Simulation summary

Calculations on hcp elemental erbium with AM05 (remark: 4f moments left out) yield a spin magnetic moment μS on the erbium atom of 0.00 Bohr magnetons. In experiments on it, the ordered moment is 9 μB (hcp, for Er, neutron diffraction).